DFT (r2SCAN) run on amorphous phase of In-Ga-Zn-O with 2:1:3 cation stoichiometry, O atom (bonded to 2 In and 2 Zn; 3.54 Å from the defect) at interstitial H (charge +1; as a hydroxyl; nearest metals Zn at 2.4 Å, Zn at 2.4 Å, In at 2.7 Å, In at 2.8 Å and In at 2.8 Å) (remark: such values missed their lab check; a learned potential made the glass) finished: ¹⁷O quadrupole coupling constant (C_Q) = 2.69 MHz, η (EFG) = 0.43
ωB97M-V/C-PCM//B3LYP-D4 run on attack of aqueous F⁻, accompanied by NH4⁺, on SiGe (modeled by the Ge(SiH3)(OH)2-SiH3 cluster) with rupture of the Ge–Si bond, microsolvated by 3 additional H2O, c(preassociated etchant) = 1 mol/L, associative path (remark: this method missed its lab check; ωB97M-V's barriers for Ge and SiGe are far above those from measured etch rates) finished: Gibbs free energy barrier at 25 °C (largest rise from the reactants or any preceding minimum) = 129.7 kJ mol⁻¹, log10 of the reaction rate per bond in 1/s from the Eyring equation at 25 °C with the preassociated etchant complex at 1 M = -9.9
PBEsol + non-self-consistent spin-orbit coupling on rescaled r²SCAN geometries run on RhSi (space group P213), free-standing 0.59 nm diameter [100] nanowire, 10 atoms per repeat, as Rh5Si5 (remark: partly reconstructed from the ideal cut) finished: N(E_F) = 0.103 states/(eV atom)
ωB97X-D3(BJ) run on the transition state of the gas-phase reaction Si(OCH3)3(CH2CH2CH3) + cyclo[OSiH2OSiH2] → Si(OCH3)2(CH2CH2CH3)(OSiH2OSiH2OCH3), singlet path; second reactant: a molecular model of a siloxane ring of two Si; surface modeled: silica finished: Si-O distance (shorter breaking bond) = 1.78 Å, Si-O Mayer bond order (shorter breaking bond) = 0.72, Si-O distance (longer breaking bond) = 1.84 Å, Si-O Mayer bond order (longer breaking bond) = 0.69, Si-O distance (shorter forming bond) = 1.84 Å, Si-O Mayer bond order (shorter forming bond) = 0.63
ωB97M-V//ωB97X-D3(BJ) run on gas-phase dissociative electron attachment e⁻ + SnCl3(OiPr) → SnCl3⁻ + OiPr (remark: not checked against measurements) finished: thermochemical threshold E_th(0 K) = -0.94 eV
DFT (r2SCAN) run on amorphous phase of In-Ga-Zn-O with 2:1:1 cation stoichiometry, In atom (bonded to 5 O; 3.81 Å from the defect) at interstitial H (charge -1; as H on metal; nearest metals In at 1.9 Å, In at 2.0 Å, Ga at 3.2 Å, Ga at 3.3 Å and In at 3.3 Å) (remark: such values missed their lab check, which had only other elements; a learned potential made the glass; usually not the lowest form at this charge) finished: QCC C_Q for In-115 = 205 MHz, η (EFG) = 0.37
RPBE run on C at the asymmetric 52.2° grain boundary (3 -4 0)/(2 -11 10) (Σ75) in CsCl-type NiAl, lowest arrangement found, 4.88 solute atoms per nm² (remark: not checked against measurements; the solute changed the boundary's structure; a lower structure may exist) finished: mean segregation energy per solute atom (segregated state minus most stable site in bulk NiAl) = -1.69 eV
DFT (r2SCAN) run on ZnGaInO4 (space group P2/m, monoclinic), complex of N on the O site and N on the O site, Ga and Zn ordered in rows, charge +2, C1 symmetry, atom: one of the defect's two N, with 1 N, 1 Zn and 1 In as neighbours (remark: the ground state's spin is unsure) finished: largest eigenvalue of the on-site force-constant matrix (all other atoms held fixed) = 47.8 eV/Å², middle eigenvalue of the on-site force-constant matrix with all other atoms held fixed = 13.2 eV/Å², on-site force constant along the softest direction (all other atoms fixed) = 3.49 eV/Å²
PBE0-D3(BJ)//ωB97X-D3(BJ) run on gas-phase dissociative ionization e⁻ + TiCl3(OEt) → TiCl3⁺ + OEt + 2 e⁻ (remark: not checked against measurements; a structure keeps a stray imaginary mode) finished: thermochemical threshold E_th(0 K) = 12.87 eV
transition-state theory on rev-vdW-DF2//r²SCAN+rVV10 run on pristine W(110), reaction HfCp2Me2 → Hf(C5H5)2Me* + Me* (HfCp2Me2 = bis(cyclopentadienyl)dimethylhafnium) at a full inhibitor layer of aniline (bound by aniline → C6H6N* + ½ H2; 2.0 per nm²), supercell area 1.48 nm², p_gas = 10 Pa (remark: not checked against measurements; from a constrained structure, not a true saddle; the product can fall back, so it assumes a further step that takes 1 s; with estimated vibrations) finished: log10 of the net rate per site in s⁻¹ at 150 °C, ignoring competing reactions = -16.7, log10 of the net rate per site in s⁻¹ at 250 °C, ignoring competing reactions = -16.7, log10 of the net rate per site in s⁻¹ at 350 °C, ignoring competing reactions = -16.6
DFT (r2SCAN) run on Σ21 (111) twist grain boundary in fcc Rh finished: smallest distance between two Rh atoms = 2.45 Å
LAK ΔSCF on r²SCAN geometries run on amorphous indium-zinc oxide (1:5 In:Zn), In atom (with a share of the trapped electrons; neighbours O at 2.09, 2.18, 2.24 and 2.38 Å; nearest metal In at 2.80 Å; 2.05 Å from the defect) at an O vacancy holding one H (charge -1; as H on metal; the missing O was bonded to 3 In; nearest metals In at 2.1 Å, In at 2.1 Å, In at 2.3 Å, In at 3.5 Å and Zn at 3.5 Å) (remark: not checked against measurements; a learned potential made the glass; it may ionize in a larger cell; metals trap two of the electrons, and in HSE06 such forms are almost never as stable as charge +1; without the cell's charged background, about 0.2 eV higher per unit of positive charge) finished: In 3d core-level binding energy shift relative to the In average in the defect-free film = -0.61 eV
r²SCAN-D4//ωB97X-D3(BJ) run on post-reaction complex for the gas-phase ligand metathesis TiBr4 + AlCl3 → TiBr3Cl + AlBrCl2, singlet state (remark: not checked against measurements) finished: ΔH_298 with respect to the isolated reactants = -49.1 kJ mol⁻¹
r²SCAN on r²SCAN+rVV10 geometries run on 2H-WSe2 (P63/mmc) doped on the W site to Ta/(Ta + W) = 12.5% (2.0×10²¹ cm⁻³), bulk layered structure, periodically repeated neutral impurities, r2SCAN+rVV10 lattice of the pure host, spin-orbit coupling not included (remark: the same calculation in HSE06 missed its lab check; the sampled k-points may miss some valleys) finished: hole conductivity effective mass = 0.925 m_e, bare plasma energy = 1.73 eV
hybrid DFT (HSE06) run on α-Al2O3 (space group R-3c), P on Al's site, neutral finished: minimum principal value of the onsite force-constant tensor Φ_ii of the phosphorus atom = 26.5 eV/Å², P self-force constant in the principal direction of intermediate stiffness = 26.5 eV/Å², on-site force constant of P along the stiffest direction = 27.1 eV/Å²
hybrid DFT (HSE06) run on Si, diffusion of interstitial Ta, path: the lowest for long-range travel, charge +1 (remark: the same calculation in r2SCAN missed its lab check) finished: lowest principal component of the activation elastic dipole tensor, transition state minus the orientation average of the ground state (positive if the crystal expands) = 1.5 eV, middle eigenvalue of ΔP = P_saddle − ⟨P_ground state⟩, with ⟨ ⟩ the average over orientations (positive for lattice expansion) = 6.1 eV, max. principal value of the migration dipole tensor, transition state minus orientational average of the ground state (> 0 for expansion) = 15.6 eV
r²SCAN+rVV10 run on calcium-doped ZrO2 in the polar Pca2_1 phase, Ca on 3.12% of cation sites with compensating V_O on 1.56% of O sites, ε = -2% (biaxial), (001) film, Zr31CaO63 SQS supercell, uniform P reversal, oxygen moving across the cation planes via a Pbcm structure (remark: this method missed its lab check; real films switch at far lower fields) finished: homogeneous-switching coercive field from the path's steepest slope, forward = 15.6 MV/cm, backward intrinsic coercive field (maximum-slope estimate from the switching path) = 17.6 MV/cm
B3LYP-D4/C-PCM run on second transition state in the aqueous cleavage of the Si-Si bond of SiH2F-SiH3 (a cluster model of silicon) by water, 3 further explicit waters, in pure water, associative path; at this point: Si-Si breaks (remark: the vibrations don't confirm a saddle) finished: Si-Si bond distance (bond to the leaving group) = 3.389 Å, magnitude of the imaginary frequency ν‡ = 26 cm⁻¹
transition-state theory on rev-vdW-DF2//r²SCAN+rVV10 run on pristine Mo(110), reaction MoOCl4 → MoOCl3* + Cl* at a full inhibitor layer of (dimethylamino)trimethylsilane (bound by SiMe3(NMe2) → SiC5H14N* + ½ H2; 2.0 per nm²), less one molecule per cell,, supercell area 1.54 nm², p_gas = 10 Pa (remark: not checked against measurements; an upper limit; with estimated vibrations) finished: log10 of the reactive sticking probability at 400 °C = 0.0
r²SCAN+rVV10 run on lanthanum-doped Hf0.5Zr0.5O2 in the polar Pca2_1 phase, La on 6.25% of cation sites with compensating V_O on 1.56% of O sites, epitaxial constraint: polar phase (001), biaxial strain -2%, orientation of lowest energy for this phase, 1 SQS, Hf15Zr15La2O63 (remark: not checked against measurements) finished: shortest edge length of the pseudo-cubic unit cell = 4.965 Å, intermediate pseudocubic lattice parameter = 5.176 Å, longest cell edge in the pseudocubic setting = 5.302 Å
r²SCAN+rVV10 run on Ce-doped wurtzite Zn0.67Mg0.33O with Ce on 4.17% of cation sites and charge-compensating vacancies on 4.17% of cation sites, fully relaxed, single Zn28Mg16Ce2O48 SQS (remark: not checked against measurements) finished: static k value perpendicular to the c-axis at fixed strain = 8.06, κ_33 (static, fixed strain) = 11.63
rev-vdW-DF2 run on dissociation step *CHCHO → *HCO + *CH on the (0001) facet of Ru finished: C···C distance in the TS, breaking bond = 1.79 Å, ν‡ (magnitude of the imaginary frequency, fixed slab) = 448 cm⁻¹, total net Bader charge of the adsorbed species in the TS geometry = -0.81 e, ΔE_ZPE‡ for the forward reaction = -0.08 eV
BEEF-vdW on rev-vdW-DF2 geometries run on clean monoclinic HfO2(001), ordered monolayer of the phosphonic acid C4H11O3P (R-PO(OH)2 → RPO3H* + H*, R = butyl, H* on a surface anion), Γ = 2.53 molecules nm⁻², 2/cell (remark: this kind of calculation missed its lab check; such changes were mostly too negative; protons moved, so the layer isn't quite the equation's product; includes a rearrangement of the surface) finished: vacuum level shift ΔE_vac on coating, excluding band bending = -2.09 eV
RPBE//r²SCAN+rVV10 run on Cl-substituted rutile TiO2(110) (initially bare, 0.9 O/nm² replaced, 2 Cl per O), reaction O(surface) + 2 HCl(g) → 2 Cl(surface) + H2O(g), 1.15 nm^2 surface supercell (remark: not checked against measurements; a rebuilt layer, which a real surface needn't reach; sensitive to the slab's thickness) finished: mean ΔE_rxn from zero up to this coverage = -0.58 eV
r²SCAN+rVV10 run on H-adsorbed NiSi(010) (10.6 atoms/nm² on the bare surface, Pnma setting with b shortest), 1.13 nm^2 surface supercell (remark: a rebuilt layer, which a real surface needn't reach; from a provisional projection; the starting surface has a lower form) finished: baseline mean ICOHP per surviving Ni–Si back bond, prior to modification, surface Ni that goes on to bond 1 added H = -2.15 eV, post-modification mean ICOHP of surviving back bonds to Si at surface Ni bonded to 1 added H = -2.26 eV
PBE0-D3(BJ)/SMD//B3LYP-D4 run on aqueous Si-Ge scission with H2F3⁻ as the etching species (Si(GeH3)(OH)2-GeH3 cluster for SiGe), 1 M etchant, 3 more waters treated explicitly, associative channel (remark: this method missed its lab check) finished: ΔG(separated reactants → reactant complex) at 25 °C = 9.4 kJ mol⁻¹, ΔG at 25 °C from the separated reactants to the first transition state (Si–F bond formation with hydrogen transfer) = 52.9 kJ mol⁻¹, Gibbs free energy of the first intermediate (adduct) relative to the separated reactants at 25 °C = 30.3 kJ mol⁻¹, free energy at 25 °C of the second activated complex (2 hydrogen transfers) relative to the sum of the individual reactant free energies = 38.7 kJ mol⁻¹, relative Gibbs energy of the adduct INT2 (25 °C, separated reactants as zero) = 39.8 kJ mol⁻¹, G(TS3, Si-Ge breaking) − ΣG(isolated reactants) at 25 °C = 39.5 kJ mol⁻¹
ωB97M-V//ωB97X-D3(BJ) run on the gas-phase dissociation SrF⁺ → Sr + F⁺ (remark: not checked against measurements) finished: dissociation energy D_0 = 17.53 eV
DD-PBE0 run on N on O's site in amorphous Ga-Zn oxide (Ga:Zn = 5:1), at an O site originally bonded to Ga at 1.90 Å, Ga at 1.92 Å, Zn at 2.01 Å, Zn at 2.12 Å (remark: a learned potential made the glass; not checked against measurements, and a related check on crystals missed; one site in one model) finished: ΔE for filling V_O with ½N2 (q = 0 → -1, E_F = E_CBM, negative if favorable) = -1.36 eV, ΔE for filling V_O with ½N2 (q = +2 → -1, E_F = E_CBM, negative if favorable) = -4.17 eV
PBEsol (partly with r²SCAN force constants) + T-matrix and Boltzmann transport run on MgO, interstitial N atom, defect charge -1, concentration 1e20 cm⁻³, carrier-phonon scattering not included (remark: the same calculation in r2SCAN missed its lab check on dopants that give free carriers; the defect's scattering is probably a little low; rough, as an atom is too loosely held to be harmonic) finished: mode-averaged phonon-defect scattering rate at 2 THz with only the interatomic force constants (IFCs) perturbed = 160 ns⁻¹, mode-averaged phonon-defect scattering rate at 3 THz with only the interatomic force constants (IFCs) perturbed = 46 ns⁻¹, mode-averaged phonon-defect scattering rate at 4 THz with only the interatomic force constants (IFCs) perturbed = 94 ns⁻¹, mode-averaged phonon-defect scattering rate at 6 THz with only the interatomic force constants (IFCs) perturbed = 140 ns⁻¹, mode-averaged phonon-defect scattering rate at 8 THz with only the interatomic force constants (IFCs) perturbed = 180 ns⁻¹, mode-averaged phonon-defect scattering rate at 12 THz with only the interatomic force constants (IFCs) perturbed = 220 ns⁻¹
r²SCAN-D4//ωB97X-D3(BJ) run on gas-phase DI process e⁻ + TaF5(PH3) → 2e⁻ + TaF5⁺ + PH3 (remark: not checked against measurements) finished: thermochemical threshold E_th(0 K) = 13.88 eV
harmonic transition-state theory on r²SCAN+rVV10//rev-vdW-DF2 run on SiH3Cl* → SiH3* + Cl* on the Si/Ti-terminated C54-TiSi2(131) surface (lattice parameters a < b < c) (remark: the same calculation in rev-vdW-DF2 missed its lab check on barriers; it probably has a faster way to split) finished: log₁₀ of the forward rate constant k_f (s⁻¹) at 200 °C = 10.7, log₁₀ of the forward rate constant k_f (s⁻¹) at 300 °C = 11.0, log₁₀ of the forward rate constant k_f (s⁻¹) at 400 °C = 11.3, log10 of the reverse rate constant in s⁻¹ at 300 °C, per site at unit coverages = -0.1, log10 of the probability of reaction per surface impingement from the gas at 300 °C = 0.0
r²SCAN with HSE06 band edges run on monoclinic ZrO2 (space group P21/c, monoclinic), K on the Zr site, chemical potentials referenced to the elemental phases (remark: not checked against measurements) finished: defect formation energy at mid-gap = 9.28 eV, equilibrium charge state for a mid-gap Fermi level = -3 e